Computed values

[r2SCAN meta-GGA] polar orthorhombic (Pca21) Hf₀.₅Zr₀.₅O₂ with In on 18.8% of the cation sites and compensating vacancies on 4.69% of the O sites, stress-free, one quasi-random Hf13Zr13In6O61 cell (remark: not checked against measurements; the polar phase is strongly distorted; a more distorted form of the stress-free polar phase is lower): Hill bulk modulus = 201 GPa, Hill shear modulus = 83 GPa
[RPBE] pseudomorphic Al on Ta(110) (remark: the same calculation in r2SCAN+rVV10 missed its lab check on wetting): energy per atom to add monolayer 1 from the unstrained bulk metal (negative if it wets) = -0.71 eV, energy per atom to add monolayer 2 from the unstrained bulk metal = -0.11 eV, energy per atom to add monolayer 3 from the unstrained bulk metal = 0.05 eV, change in surface energy from the first monolayer, against the bulk metal = -1.44 J/m², binding energy per atom of the first monolayer against free atoms (positive if bound) = 3.87 eV, energy per atom to bury the first monolayer under the substrate's top layer = 0.62 eV
[r2SCAN meta-GGA] Ga-Zn-O in the amorphous phase (Ga:Zn at. ratio 1:1), Zn atom (bonded to 4 O; 3.57 Å from the defect) at an O vacancy holding one H (charge +1; as H on metal; the missing O was bonded to 2 Ga and 2 Zn; nearest metals Zn at 1.6 Å, Zn at 1.9 Å, Ga at 3.1 Å, Zn at 3.1 Å and Ga at 3.2 Å) (remark: such values missed their lab check; a learned potential made the glass; includes a lasting rearrangement of the glass): quadrupole coupling C_Q of ⁶⁷Zn = 15.1 MHz, field-gradient asymmetry η = 0.68
[r2SCAN+rVV10] otherwise H-passivated Si(001)-2×1 surface with rebonded SB steps, reaction Si3H8(g) → SiH(SiH3)2* + H* (dissociative adsorption) at the two atoms of the upper terrace's last dimer (bare Si and bare Si), 4.73 nm² cell: Si-Si distance at the transition state (a bond that the reaction forms) = 2.94 Å, H-Si distance at the transition state (a bond that the reaction forms) = 1.62 Å, Si-H distance at the transition state (a bond that the reaction breaks) = 1.70 Å, lower bound on the transition state's imaginary frequency = 95 cm-1
[r2SCAN meta-GGA] amorphous oxide with a metal composition of In:Ga:Zn = 1:2:1, In atom (neighbours O at 2.07, 2.19, 2.19, 2.20 and 2.21 Å; nearest metal Zn at 3.06 Å; 2.4 Å from the defect) at an O vacancy holding one H (charge 0; as H on metal; the missing O was bonded to 2 In and 1 Ga; nearest metals Zn at 1.7 Å, Ga at 1.9 Å, In at 2.4 Å, In at 2.5 Å and In at 3.8 Å) (remark: a learned potential made the glass; it may ionize in a larger cell; this form is never the stable one in HSE06): net s spin on the atom (in its PAW sphere) = 0.004 electrons, net p spin on the atom (in its PAW sphere) = 0.001 electrons, net d spin on the atom (in its PAW sphere) = 0.001 electrons
[harmonic transition-state theory on r2SCAN+rVV10//rev-vdW-DF2] the reaction CH3C(O)N* → CH2C(O)N* + H* on Cu(111) (remark: the same calculation in rev-vdW-DF2 missed its lab check on barriers): log10 of the forward rate constant in s⁻¹ (200 °C) = -5.3, log10 of the forward rate constant in s⁻¹ (300 °C) = -2.3, log10 of the forward rate constant in s⁻¹ (400 °C) = -0.2, log10 of the backward rate constant in s⁻¹ (300 °C, per site at unit coverages) = 7.1
[LAK on r2SCAN geometries] amorphous oxide with a metal composition of In:Ga:Zn = 10:1:1, O atom (bonded to 3 In; 2.90 Å from the defect) at an O vacancy holding one H (charge -1; as H on metal; the missing O was bonded to 3 In; nearest metals Ga at 1.6 Å, In at 2.1 Å, In at 2.1 Å, In at 2.2 Å and In at 3.9 Å) (remark: such values missed their lab check; a learned potential made the glass; it may ionize in a larger cell; metals trap two of the electrons, and in HSE06 such forms are almost never as stable as charge +1): quadrupole coupling C_Q of ¹⁷O = 3.98 MHz
[DFT-LDA] anatase-phase TiO₂ with 2 In substituted for Ti and 1 O atom removed in a cell of 16 formula units, lowest arrangement found, stress-free, space group Pm, the ideal anatase cell's axes a ≤ b (remark: the same calculation in r2SCAN+rVV10 missed its lab check): soft-mode frequency along a = 132 cm-1, soft-mode frequency along b = 258 cm-1, soft-mode frequency along c = 320 cm-1, soft-mode share of the ionic permittivity along a = 0.29, soft-mode share of the ionic permittivity along b = 0.27, soft-mode share of the ionic permittivity along c = 0.33